Simulation summary

* interface model 2 of SiO2 on Si(001), Si dangling bond (backed by three Si, a centre of the Pb family) with added F near the interface, z = 1.1 Å into Si, with z = 0 at interface 1: r2SCAN (remark: one site in one model; the site was built around H, so may be tight; a lower structure may be missing; not checked against measurements) BE w.r.t. interstitial F at 7.2 Å into Si (BE > 0 if bound, EF = E_VBM of Si) 2.53 eV, binding energy EB (reference: F interstitial 7.2 Å into the Si, EF = (EC + EV)/2 in Si, positive means bound) 2.91 eV, fluorine binding energy relative to its interstitial position 7.2 Å into the silicon (Fermi energy at the conduction-band minimum of Si, positive if favourable) 2.77 eV